{"compound": "KLiPdO2", "space_group": "C2/m", "method": "HSE06", "cell volume per atom [Å³ per atom]": 16.2}
{"compound": "NbScCa₂O₆", "space_group": "Fm3̄m, no. 225", "method": "r2SCAN", "cell volume per atom [Å³ per atom]": 12.9}
{"compound": "Ge2MoSiO6", "space_group": "R3", "method": "rVV10", "cell volume per atom [Å³ per atom]": 13.7}
{"compound": "In₂S₃", "space_group": "C2/m, no. 12", "system": "+2% (001) biaxial strain", "method": "PET-OMat-S+D3(BJ) (machine-learned potential)", "E_strained − E_unstrained [meV/atom]": 5.579, "average in-plane stress (σ_xx + σ_yy)/2 (tensile > 0) [GPa]": 1.901}
{"compound": "Al₈Zr₃Y", "space_group": "P3m1, no. 156", "method": "AM05", "cell volume per atom [Å³ per atom]": 17.9}
{"compound": "hexagonal InFeO3", "space_group": "P63/mmc", "system": "at 6 GPa", "method": "WC", "remark": "not the ground state", "calculated VBM–CBM gap [eV]": 0.00}
{"compound": "PtBaP₂", "space_group": "P2/m, no. 10", "method": "HSE06", "lowest zone-centre optic mode frequency (negative when imaginary) [1/cm]": 73.34}
{"compound": "PbFe₂Sr₃O₉", "space_group": "P3̄m1, no. 164", "method": "HSE06", "cell volume per atom [Å³ per atom]": 12.4}
{"compound": "TaAlPb₂O₆", "space_group": "R3̄, no. 148", "method": "MACE-MPA-0 (machine-learned potential)", "c44 [GPa]": 71.87, "Hill-averaged Poisson ratio": 0.292, "v_L (polycrystal) [km s⁻¹]": 5.362, "isotropic aggregate V_S [km s⁻¹]": 2.907, "Debye temperature derived from elastic moduli [K]": 415.7}
{"compound": "PbGe2Te3", "space_group": "Cm", "system": "+1% biaxial strain in the (001) plane", "method": "LDA", "E_strained − E_unstrained [meV/atom]": 1.092, "average in-plane stress (σ_xx + σ_yy)/2 (tensile > 0) [GPa]": 0.649}
{"compound": "MnV₃Ta₂", "space_group": "R3̄m, no. 166", "method": "SG4", "DOS near E_F (about ±0.2 eV) [states/eV per atom]": 0.458}
{"compound": "AlSb₂O₄Br", "space_group": "P4/mmm, no. 123", "method": "PBEsol", "formation energy [eV atom⁻¹]": -1.66}
{"compound": "GeCu₃", "space_group": "P6₃/mmc, no. 194", "method": "MACE-MPA-0 (machine-learned potential)", "cell volume per atom [Å³ per atom]": 12.9}
{"compound": "V3PtS3Se5", "space_group": "P3m1", "method": "r2SCAN+rVV10", "formation energy [eV atom⁻¹]": -0.79}
{"compound": "TlLi₂AsI₆", "space_group": "R3̄, no. 148", "method": "PBEsol", "lowest zone-centre optic mode frequency (negative when imaginary) [1/cm]": 33.40, "relative permittivity ε_r (electronic contribution, averaged over directions)": 6.157, "directionally averaged long-wavelength refractive index": 2.481}
{"compound": "Ru3AlNi2", "space_group": "P3m1", "method": "r2SCAN+rVV10", "formation energy [eV atom⁻¹]": -0.07}
{"compound": "Ti₂S", "space_group": "P3̄m1, no. 164", "method": "HSE12+SOC", "remark": "doubtful", "⟨v_F⟩ [10⁵ m/s]": 2.832}
{"compound": "PtMgSrGe₂", "space_group": "I4̄m2, no. 119", "method": "optB88-vdW", "cell volume per atom [Å³ per atom]": 21.0}
{"compound": "IrHf₂Si₂", "space_group": "Immm, no. 71", "method": "HSE06", "Debye temperature derived from elastic moduli [K]": 400.0}
{"compound": "ZrSc₂N₃", "space_group": "Immm, no. 71", "system": "-1% [010] uniaxial strain", "method": "HSE06", "lowest zone-centre optic mode frequency (negative when imaginary) [1/cm]": 218.6}
{"compound": "V₃S₂", "space_group": "I4/mmm, no. 139", "method": "HSE06+D3(BJ)", "formation energy [eV atom⁻¹]": -0.94}
{"compound": "Zn₂AgSrSi₂", "space_group": "P3̄m1, no. 164", "method": "PET-OMat-S (machine-learned potential)", "remark": "without LO-TO splitting", "highest-frequency Γ mode without LO–TO splitting [1/cm]": 266}
{"compound": "ordered BeSe₀.₅Te₀.₅", "space_group": "I4̄2d, no. 122", "system": "+2.25% (100) biaxial strain", "method": "PBEsol", "low-frequency dielectric constant": 8.5}
{"compound": "PdBa₂O₃", "space_group": "Immm, no. 71", "method": "HISS", "calculated VBM–CBM gap [eV]": 2.71}